Simulation summary

| formula | space group | method | remark | spin polarisation of a current along its best direction [%] | largest altermagnetic splitting [eV] | mean altermagnetic splitting [eV] |
|---|---|---|---|---|---|---|
| Bi2VO5 | Ama2 | r2SCAN+U | not an altermagnet | 0.00 | 0.00 | 0.000 |
| 3R-La₂Ni₇ | - | r2SCAN | not an altermagnet | 0.00 | 0.00 | 0.000 |